According to LAK, F-for-N substitution in the TiN(001)/a-HfO₂/TiN(001) stack (electrode surface layer at interface 1, local coordination 5×Ti, areal concentration 8.6×10¹³ cm⁻²) (remark: one site in one model; only its sign was checked against measurements) has a shift of the electron barrier (positive if the effective work function rises) of -0.07 eV.
At the HSE06 hybrid DFT level, F_i in a-HfO₂/a-SiO₂ between (001)-oriented TiN electrodes with an O excess of 1.7 nm⁻² (2.0 Å from the electrode's outer plane at interface 2 (with the amorphous SiO2), 8.6×10¹³ per cm²) (remark: one site in one model; only its sign was checked against measurements) shows a shift of the electron barrier (positive if the effective work function rises) of 0.13 eV.